crystal; case; functional; remark; ground-state charge for an electron chemical potential at the VBM of monolayer MoS2 [e]; energetically most favourable defect charge with the Fermi level at the CB edge of a single MoS2 layer [e]
V_S–Cl pair near the amorphous Al2O3/1L MoS2 heterointerface; distance to interface 1 = 1.5 Å, in 1L-MoS2; HISS; "one site in one model; shallow levels aren't counted"; 1; -1
a Mo vacancy near the interface of amorphous HfO2 on monolayer MoS2; 3.1 Å into the monolayer MoS2 from interface 2, at a site bonded to 6 S; r²SCAN+rVV10; "one site in one model; shallow levels aren't counted; the carrier is trapped on other atoms nearby; a broken-symmetry spin state"; 4; -3